DFT results

Task: estimate the DFT-PBEsol result for substitutional In on the Ti site in CaCl2-type titanium dioxide (-1.2% (100) epitaxial strain, dopant fraction 1/8).
Answer: a-axis lattice constant 4.539 Å, unit-cell edge length b 4.769 Å, lattice constant c 2.907 Å, average distance from the impurity site to the 6 nearest atoms 2.110 Å and atomic volume change ΔΩ/Ω0 2.236 %